reaction Rh(cod)Cp(g) + 1/4 CH3CH2OH(g) → Rh(s) + cod(g) + CpH(g) + 1/4 CH2CO(g), cod: 1,5-cyclooctadiene by r2SCAN+rVV10//rev-vdW-DF2 (remark: this method missed its lab check, putting depositions too far uphill) → electronic energy change of the reaction, ΔE 0.97 eV, free energy of reaction, ΔG<sub>r</sub>, at 200 °C and a partial pressure of 1 bar for each gas -0.02 eV, free energy of reaction, ΔG<sub>r</sub>, at 300 °C and a partial pressure of 1 bar for each gas -0.21 eV, free energy of reaction, ΔG<sub>r</sub>, at 400 °C and a partial pressure of 1 bar for each gas -0.40 eV
reaction Ru(acac)2(CO)2(g) + 6 Zn(C2H5)2(g) → Ru(s) + 6 Zn(g) + 15 C2H4(g) + 6 CO(g) + 7 H2(g), acac: acetylacetonate by r2SCAN+rVV10//rev-vdW-DF2 (remark: this method missed its lab check, putting depositions too far uphill) → electronic energy change of the reaction, ΔE 26.19 eV, free energy of reaction, ΔG<sub>r</sub>, at 200 °C and a partial pressure of 1 bar for each gas 6.33 eV, free energy of reaction, ΔG<sub>r</sub>, at 300 °C and a partial pressure of 1 bar for each gas 2.72 eV, free energy of reaction, ΔG<sub>r</sub>, at 400 °C and a partial pressure of 1 bar for each gas -0.86 eV
reaction IrCp(CO)2(g) + 15/2 H2(g) → Ir(s) + 2 CO(g) + 5 CH4(g) by r2SCAN+rVV10//rev-vdW-DF2 (remark: this method missed its lab check, putting depositions too far uphill) → electronic energy change of the reaction, ΔE -5.48 eV, free energy of reaction, ΔG<sub>r</sub>, at 200 °C and a partial pressure of 1 bar for each gas -3.96 eV, free energy of reaction, ΔG<sub>r</sub>, at 300 °C and a partial pressure of 1 bar for each gas -3.86 eV, free energy of reaction, ΔG<sub>r</sub>, at 400 °C and a partial pressure of 1 bar for each gas -3.73 eV
reaction of Mo(CH<sub>2</sub>CHCHCH<sub>2</sub>)<sub>3</sub> gas with 3 CH<sub>3</sub>CH(CH<sub>3</sub>)OH gas to form solid molybdenum, 3 CH<sub>3</sub>C(CH<sub>3</sub>)O(g) and 6 C<sub>2</sub>H<sub>4</sub>(g) by optB88-vdW//rev-vdW-DF2 (remark: this method missed its lab check, putting depositions too far uphill) → electronic energy change of the reaction, ΔE 2.19 eV, free energy of reaction, ΔG<sub>r</sub>, at 200 °C and a partial pressure of 1 bar for each gas -2.66 eV, free energy of reaction, ΔG<sub>r</sub>, at 300 °C and a partial pressure of 1 bar for each gas -3.56 eV, free energy of reaction, ΔG<sub>r</sub>, at 400 °C and a partial pressure of 1 bar for each gas -4.46 eV